Calculated properties

1T-CrTe2, two-dimensional crystal, 1L by vdW-DF-C09 -> net moment 0.79 μB/atom
MnPSe3 (space group C2/m, #12), two-dimensional crystal, 1L by LDA -> net moment 0.91 μB/atom